Calculated properties

Task: estimate the r2SCAN result for Pd$_5$PtAg$_6$ (space group Immm).
Answer: intraband plasma frequency 5.88 eV, v$_F$,rms 7.79 ×10⁵ m/s, ρ$_0$ × λ 12.1 ×10⁻¹⁶ Ω m², minimum unscreened plasma frequency 5.47 eV, maximum plasma energy ħω_p 6.21 eV and figure of merit ρλ along the optimal transport axis 10.2 ×10⁻¹⁶ Ω m²

Q: What does r2SCAN give for Ho$_2$Ni$_2$Sn (space group P4/mbm)?
A: The bulk elastic modulus is 96 GPa.

Q: What does r²SCAN+SOC give for InGaSnF$_6$ (space group P3m1)?
A: The SOC-induced valence-band spin splitting is 2 meV and the conduction band spin-splitting energy is 120 meV.

Task: estimate the r2SCAN result for Np-237 Mossbauer data on Li$_2$MnNpS$_4$ (space group P2/m).
Answer: Np isomer shift relative to NpAl$_2$ -4 mm/s